First-principles data

Formula  Symmetry  Functional  Result
Ti₂Cu₃Al  P6₃/mmc, hexagonal  r2SCAN  J_s 0.43 T; P(E_F) 4 %
FeCoB₂  Pmc2₁, orthorhombic  r2SCAN  net magnetic moment μ 0.0 μ_B/atom
elemental mercury  Im-3m, cubic  r2SCAN  Re(ε) at 633 nm 13; imaginary part of the relative permittivity at 633 nm 28
clinopyroxene zinc metasilicate  -  r2SCAN  m_e* (17° from c*) 0.38 m_0; effective mass of electrons along the crystallographic b axis 0.45 m_0; conduction-band effective mass at 17° from the a axis 0.48 m_0